First-principles data

TiMoSe2Te2, sheet by r²SCAN => formation energy from the elements -0.6 eV/atom
SnGeF8 (space group C2/m) by PBE+D3(BJ) => B_0 38 GPa
LaScO3 (space group P6_3/mmc, no. 194), uniaxially strained by +2% along [0001] by GGA-PBEsol => min. optical phonon freq. at Γ (imag. as negative) 75.54 cm^-1, average high-frequency dielectric constant 4.482
InGaAlP3 (space group Imm2, no. 44), constrained to the InGaAlAs3 lattice by HSE06@PBE => theoretical lowest direct bandgap 1.575 eV